Computed values

MS2 predicts that CuSc3P2Te2 (space group P-4m2) has a volume of 25.8 Å³/atom.

WC gives Cu2GeSTe2 (space group Imm2) a volume of 23.8 Å³/atom.